Calculated properties

1. a layer of atomic H on the Pd(111) surface, 15.1 H atoms/nm²: RPBE on rescaled rev-vdW-DF2 geometries (remark: the same calculation in rev-vdW-DF2 missed its lab check on pure metals) ΔE_ads per H atom referenced to ½ H2(g), exothermic negative -0.36 eV